## gas-phase dissociative ionization e⁻ + Ge(O)Me2 → GeMe2⁺ + O + 2 e⁻
PBE0-D3(BJ)//ωB97X-D3(BJ) results
remark: not checked against measurements
thermochemical threshold at 0 K: 12.42 eV

## gas-phase ion-pair dissociation e⁻ + SnCl(NH2)2 → Sn(NH2)2⁺ + Cl⁻ + e⁻
PBE0-D3(BJ)//ωB97X-D3(BJ) results
remark: not checked against measurements
thermochemical threshold at 0 K: 7.01 eV

## gas-phase dissociative ionization e⁻ + SiH2(NMe2)2 → SiH(NMe2)2⁺ + H + 2 e⁻
r2SCAN-D4//ωB97X-D3(BJ) results
remark: not checked against measurements
thermochemical threshold at 0 K: 9.23 eV

## the gas-phase dissociative ionization e⁻ + tBuOH → tBu⁺ + OH + 2 e⁻, parent molecule: tert-butanol
ωB97M-V//ωB97X-D3(BJ) results
thermochemical threshold at 0 K: 10.65 eV

## gas-phase dissociative ionization e⁻ + GaH(NMe2)2 → GaH(NMe2)⁺ + NMe2 + 2 e⁻
B2GP-PLYP-D3(BJ)//ωB97X-D3(BJ) results
remark: not checked against measurements
thermochemical threshold at 0 K: 9.75 eV

## gas-phase dissociative electron attachment e⁻ + SiMe(NEt2) → Si(NEt2)⁻ + CH3
PBE0-D3(BJ)//ωB97X-D3(BJ) results
remark: not checked against measurements; a ground state's spin is unsure
thermochemical threshold at 0 K: 2.73 eV

## gas-phase dissociative electron attachment e⁻ + AlH(NEt2) → AlH + NEt2⁻
PBE0-D3(BJ)//ωB97X-D3(BJ) results
remark: not checked against measurements
thermochemical threshold at 0 K: 1.89 eV

## gas-phase DEA channel GeF4(py) + e⁻ → GeF4⁻ + py, py: pyridine
ωB97M-V//ωB97X-D3(BJ) results
remark: not checked against measurements
thermochemical threshold at 0 K: -0.69 eV

## the gas-phase dissociative electron attachment e⁻ + SbF4 → SbF3⁻ + F
r2SCAN-D4//ωB97X-D3(BJ) results
remark: not checked against measurements
thermochemical threshold at 0 K: 0.85 eV

## dissociative electron attachment to gas-phase CuHF yielding F⁻ and CuH
r2SCAN-D4//ωB97X-D3(BJ) results
remark: not checked against measurements
thermochemical threshold at 0 K: 0.23 eV

## process YCl2Br(g) + e⁻ → YCl2(g) + Br⁺(g) + 2e⁻
PBE0-D3(BJ)//ωB97X-D3(BJ) results
remark: not checked against measurements
thermochemical threshold at 0 K: 16.35 eV

## gas-phase dissociative electron attachment e⁻ + Al(tBu)Cl2 → Al(tBu)Cl + Cl⁻
PBE0-D3(BJ)//ωB97X-D3(BJ) results
remark: not checked against measurements
thermochemical threshold at 0 K: 1.39 eV

## the gas-phase dissociative ionization e⁻ + PbOF → PbF + O⁺ + 2 e⁻
B2GP-PLYP-D3(BJ)//ωB97X-D3(BJ) results
remark: not checked against measurements
thermochemical threshold at 0 K: 16.29 eV

## process YCl2I(g) + e⁻ → YClI(g) + Cl⁺(g) + 2e⁻
ωB97M-V//ωB97X-D3(BJ) results
remark: not checked against measurements
thermochemical threshold at 0 K: 18.35 eV

## gas-phase dissociative electron attachment e⁻ + Ti(NMe2)(OH) → Ti(NMe2)⁻ + OH
r2SCAN-D4//ωB97X-D3(BJ) results
remark: not checked against measurements
thermochemical threshold at 0 K: 4.72 eV

## gas-phase dissociative electron attachment e⁻ + triaz → CH3CHNNNCH(CH3)2⁻ + CH3, parent molecule: the neutral radical of the 1,3-diisopropyltriazenido ligand
PBE0-D3(BJ)//ωB97X-D3(BJ) results
remark: not checked against measurements
thermochemical threshold at 0 K: 1.08 eV